non-crystalline GeSe, reaction Ge-Se + HF → Ge-F + H-Se of one molecule with one Ge-Se bond, for a single 2.37 Å bond selected for its low transition-state energy, attacked Ge coordinated by 2 Se and 2 Ge, leaving Se by 2 Ge, Ge–Se–Ge angle 113°; PBE0-D3(BJ) on r2SCAN+rVV10 geometries (remark: a learned potential made the glass); calculated electronic gap of the cell at k = 0 before the gas molecule enters 1.99 eV; calculated supercell band gap at Γ with the unreacted molecule nearby 2.00 eV
Al(CH3CH(CH2)CH3)2(Me-amd) adsorbed on Al/Cu-terminated η2-CuAl(001) (axes b < c < a), Me-amd: N,N'-dimethylacetamidinate; detailed balance with unit sticking on r2SCAN+rVV10//rev-vdW-DF2 (remark: the same calculation in rev-vdW-DF2 missed its lab check on binding energies; some starts fell apart, so it may be short-lived); log₁₀ of the desorption rate coefficient in s⁻¹ at 200 °C 0.2; log₁₀ of the desorption rate coefficient in s⁻¹ at 300 °C 4.1; log₁₀ of the desorption rate coefficient in s⁻¹ at 400 °C 6.7
first intermediate in the aqueous cleavage of the Sn-N bond of SnF3-NHSn(OH)3 (a cluster model of the oxidised surface of a nitride of Sn) by HF2⁻, 3 further explicit waters, etchant at 1 mol/L, a path on which the metal first binds the new group; at this point: with the bond whole and a new group other than water on the metal; B3LYP-D4/C-PCM; Sn-N bond distance (bond to the leaving group) 2.185 Å; length of the new Sn-O bond 2.057 Å; ∠(new ligand–central atom–leaving group) 93 deg
amorphous gallium-zinc oxide (1:5 Ga:Zn), Zn atom (with a share of the trapped electrons; neighbours O at 2.02, 2.05 and 2.19 Å; nearest metal Zn at 2.45 Å; 3.25 Å from the defect) at an O vacancy holding one H (charge -1; as H on metal; the missing O was bonded to 2 Ga and 1 Zn; nearest metals Ga at 1.6 Å, Zn at 2.0 Å, Ga at 2.9 Å, Zn at 3.0 Å and Zn at 3.3 Å); HSE06 on r2SCAN geometries (remark: such values missed their lab check; a learned potential made the glass; metals trap two of the electrons, and in HSE06 such forms are almost never as stable as charge +1); electric quadrupole interaction constant C_Q(⁶⁷Zn) 21.2 MHz; quadrupolar asymmetry 0.84
Si0.75Ge0.25(001) channel strained to Si with HfO2/SiO2 as gate dielectric, O atom (bonded to 2 Si at 1.64 Å with an angle of 138°; 2.5 Å from the defect's centre; 0.1 Å into the Si0.75Ge0.25 from the Si0.75Ge0.25/SiO2 interface at the channel's lower face) at interstitial H (charge 0; spin moment 1 μB; 1.4 Å into the amorphous SiO2 from the Si0.75Ge0.25/SiO2 interface at the channel's lower face) in a stack; HSE06 ΔSCF (remark: atoms' shifts narrowly missed their lab check; one small model of the interface; the alloy is an ordered stand-in; the mean of any spin-split line); defect-induced shift in the O 1s binding energy of the same atom 0.05 eV
the reaction AlI3* → AlI2* + I* on Al/Co-terminated CoAl(110) precovered with 6.6 Cl per nm², 0.91 nm² cell; r2SCAN+rVV10//rev-vdW-DF2 (remark: the same calculation in rev-vdW-DF2 missed its lab check on clean surfaces' barriers; the saddle has no imaginary mode on a rigid slab; the layer rearranges into a higher form than its reference, and a lower one may exist; the slab's lower magnetic state isn't used; it binds differently on the clean surface); coverage-induced shift of the transition-state energy from its clean-surface value, both relative to the gas phase 2.92 eV
N_O + H near the interface of amorphous Al2O3 on amorphous InGaZnO4, 6.6 Å from interface 2 on the amorphous InGaZnO4 side; TASK (remark: one site in one model; a metastable level in HSE06; includes a wider rearrangement of the stack; its depth differs with its charge; the same calculation in HSE06 missed its lab check); ε(+2/+1) − E_VBM, a-InGaZnO4 1.39 eV
bixbyite indium sesquioxide, defect pair of nitrogen substituting for oxygen and titanium substituting for indium (NO–TiIn), charge 0, C1 symmetry, local vibrational mode: the highest of 3, mainly a stretch of Ti-N; r2SCAN (remark: its lab check passed, but had no case like this; the structure may be metastable in r2SCAN); isotopic shift in harmonic frequency on replacing the defect's ¹⁴N with ¹⁵N -19.4 1/cm; isotope shift of the harmonic wavenumber for ⁴⁶Ti in place of ⁴⁸Ti at a Ti 1.85 Å from the defect's N 1.5 1/cm
amorphous In-Zn oxide (In:Zn = 1:5), In atom (with a share of the trapped electrons; neighbours O at 2.05, 2.11 and 2.18 Å; nearest metal Zn at 2.73 Å; 1.8 Å from the defect) at an O vacancy (charge 0; the missing O was bonded to 1 In and 3 Zn; nearest metals Zn at 1.7 Å, In at 1.8 Å, Zn at 2.1 Å, Zn at 2.2 Å and Zn at 3.2 Å); HSE06 on r2SCAN geometries (remark: such values missed their lab check, which had only other elements; a learned potential made the glass; includes a lasting rearrangement of the glass); ¹¹⁵In quadrupolar coupling constant C_Q 288 MHz; quadrupolar asymmetry 0.45
4H-carborundum, defect pair of fluorine substituting for carbon and magnesium substituting for silicon (FC–MgSi), 4H polytype, charge -1, on the C site with 4 Si at 1.89 Å and the Si site with 4 C at 1.89 to 1.90 Å, atom: Mg with 1 F at 1.90 Å and 3 C at 2.06 Å, part of the defect; HSE06 ΔSCF on r2SCAN geometries (remark: such values missed their lab check, which had only other elements; the frozen core may make Mg's shifts 10 to 20% too large); Mg 2p core-level binding energy shift relative to substitutional Mg on the Si site in charge state -2 1.20 eV
amorphous gallium-zinc oxide (1:2 Ga:Zn), Zn atom (bonded to 4 O at 1.84 to 2.32 Å), quenched sample no. 3, free of defects; LAK on r2SCAN geometries (remark: such values missed their lab check; a learned potential made the glass; the sign means little, as η is near 1); electric quadrupole interaction constant C_Q(⁶⁷Zn) 38.2 MHz
V_N near the Al2O3/GaN(0001) interface, 6.2 Å inside GaN from interface 2, Al2O3/GaN on the (000-1) N face; r2SCAN (remark: one site in one model; shallow levels aren't counted); stable charge state q at EF = EV (GaN) 1 e; stable charge state at the CBM of GaN 0.00 e
PtAl2 (Fm-3m), P migration by the interstitial mechanism, at rest P takes a site of Pt and pushes that atom out; PBEsol on rescaled r2SCAN geometries (remark: not checked against measurements; the lowest interstitial has a host atom off its site, which may take a high barrier to reach; in the undisturbed crystal it would dissolve less, bind to vacancies much more strongly and perhaps move faster; reaching this path from the most stable site may cost more); migration energy for three-dimensional diffusion excluding zero-point energy 2.13 eV; migration energy Em for three-dimensional diffusion including r2SCAN ZPE 2.12 eV
hydroxylated β-Ga2O3(010) with 5.8 terminal and 5.8 bridging OH/nm², reaction O-H* + O-Ga(OH)2* → (O)2Ga(OH)* + H2O (condensation; following O-H* + GaMe3 → O-GaMe2* + CH4 and then O-GaMe2* + H2O → O-GaMe(OH)* + CH4 and then O-GaMe(OH)* + H2O → O-Ga(OH)2* + CH4; the grafted Ga is bonded to one O and one OH of the surface), 1.37 nm² supercell; r2SCAN+rVV10; ΔZPE‡ -0.09 eV
defect complex of an oxygen vacancy and an added fluorine atom near the a-La2O3/a-SiO2 heterointerface, 0.3 Å from interface 1 on the amorphous SiO2 side; HISS (remark: one site in one model; shallow levels aren't counted; includes a wider rearrangement of the stack; its depth differs with its charge); thermodynamically stable charge state with EF at the valence band maximum of amorphous La2O3 1 e; charge state of lowest formation energy at the conduction band minimum of amorphous La2O3 -1 e
HCOOH* + O* → HCOO* + OH* on Ru(10-15) predosed to 8.9 O per nm², supercell area of 1.35 nm²; r2SCAN+rVV10//rev-vdW-DF2 (remark: the same calculation in rev-vdW-DF2 missed its lab check on clean surfaces' barriers; the layer rearranges into a higher form than its reference, and a lower one may exist; the search may have missed a lower arrangement of the layer); activation energy of the reverse reaction from the separately adsorbed products 0.97 eV; coverage-induced shift of the transition-state energy from its clean-surface value, both relative to the gas phase 1.26 eV
aqueous half-reaction [Ce(NO3)(H2O)8]³⁺ + e⁻ ⇌ [Ce(NO3)(H2O)7]²⁺ + H2O, ligand, in any protonation state: nitrate; r2SCAN-D4/SMD//B3LYP-D4 with 12 explicit outer waters (remark: the method's mean absolute error on like measurements is 0.30 V; Ce's f orbital was held fixed, which can move it by several kJ/mol); standard reduction potential E° versus the standard hydrogen electrode 1.38 V
nitrided SiO2 on Si(001), Si atom (bonded to 1 F at 1.58 Å and 3 O at 1.61 Å; bonded to the added F; 5.7 Å into the amorphous SiO2 from the other interface) at a Si dangling bond (backed by three O) with added F (charge 0; 5.6 Å into the amorphous SiO2 from the interface) in a stack; PBEsol ΔSCF on HSE06 geometries (remark: atoms' shifts narrowly missed their lab check; one small model of the interface; the frozen core made Si's shifts 12% too large in test molecules); defect-induced shift in the Si 2p binding energy of the same atom 0.95 eV; initial-state part of the defect-induced Si 2p BE shift (same atom, with vs. without the defect) 0.74 eV; final-state component of the Si 2p CLS vs. the same atom in the defect-free cell 0.21 eV
cyclo[C(CH2CH3)(SiH3)CHCHCHCH]* dissociating to (EtCp)* + SiH3* on the nickel/silicon-terminated NiSi(010) surface (axes b < a < c); optB88-vdW//rev-vdW-DF2 (remark: not checked against measurements; a pose with a barely broken bond is lower); reaction energy relative to isolated adsorbed species, without coadsorbate interactions -0.27 eV
amorphous gallium-zinc oxide (2:1 Ga:Zn), O atom (bonded to 2 Ga and 1 Zn at 1.84 to 2.00 Å), quenched sample no. 5, free of defects; LAK on r2SCAN geometries (remark: such values missed their lab check; a learned potential made the glass); oxygen-17 quadrupolar coupling C_Q 5.05 MHz
Al–F scission in adsorbed Al(N(CH3)2)2F yielding surface-bound Al(N(CH3)2)2 and F fragments on Al/Ru-terminated RuAl(110); rev-vdW-DF2; Al–F distance in the transition state, breaking bond 2.45 Å; magnitude of the imaginary frequency at the transition state in the rigid-slab approximation 110 1/cm; net QTAIM charge on the adsorbate in the transition state -0.15 e; ZPE(TS) − ZPE(reactant state) -0.07 eV
the reaction HI* → H* + I* on Si-terminated ZrSi2(021) (axes c < a < b); rev-vdW-DF2 (remark: this method missed its lab check; the saddle is mainly another motion than the bond's breaking); barrier height from the adsorbed reactant to the transition state 0.15 eV; apparent activation barrier, referenced to the gas-phase reactant -0.34 eV
amorphous In-Ga-Zn oxide (In:Ga:Zn = 1:3:2), O atom (bonded to 1 In and 2 Ga; 3.67 Å from the defect) at an O vacancy (charge 0; the missing O was bonded to 1 In and 2 Ga; nearest metals Ga at 1.6 Å, Ga at 1.8 Å, In at 2.5 Å, Ga at 3.0 Å and Zn at 3.2 Å); LAK on r2SCAN geometries (remark: such values missed their lab check; a learned potential made the glass); oxygen-17 quadrupolar coupling C_Q 4.47 MHz
alpha-aluminium oxide (R-3c, no. 167), defect pair of gallium substituting for aluminum and nitrogen substituting for oxygen (GaAl–NO), charge +2, C1 symmetry, atom: the defect's N, with 1 O and 3 Al as neighbours; PBEsol at r2SCAN's lattice; Einstein wavenumber ν̃_E in the stiffest direction with the remaining atoms held fixed 697 1/cm